- Bi2OSr4 (space group #107): r²SCAN+rVV10 mass per unit volume 5.96 g/cm3, energy relative to competing phases -72 meV per atom, cohesive energy 3.98 eV per atom